Computed values

amorphous phase of In-Ga-Zn-O with 2:1:2 cation stoichiometry, Zn atom (bonded to 5 O; 3.66 Å from the defect) at an O vacancy holding two H (charge 0; as two H on metals; the missing O was bonded to 2 In, 1 Ga and 1 Zn; nearest metals Zn at 1.9 Å, In at 2.2 Å, Ga at 2.3 Å, In at 2.6 Å and Zn at 3.1 Å) by r2SCAN meta-GGA (remark: not checked against measurements; a learned potential made the glass; includes a lasting rearrangement of the glass; with the core hole its sign may differ) -> initial-state contribution to the Zn 1s binding energy shift from the average over Zn atoms in the defect-free film -0.01 eV, change in the atom's initial-state Zn 1s binding energy on introducing the defect 0.10 eV
pristine p(2×2)-reconstructed Ge(100) with buckled dimers, surface Ge atom (bonded to 3 Ge, and to Hf of the adsorbate; 0.2 Å below the adsorbate-free surface's top heavy atom; one of 2 alike) beside the adsorbed product of the step Hf(NEtMe)4 → Hf(NEtMe)3* + NEtMe*, adsorbate coverage of 0.78 per nm² by r2SCAN on r2SCAN+rVV10 geometries (remark: the product may have lower forms) -> atoms-in-molecules (AIM) charge on Ge in the ground state -0.29 e, Bader charge of Ge with the core hole (hole charge included) -0.54 e, range (max − min) of Ge 3d5/2 shifts over like atoms in the initial-state approximation 0.12 eV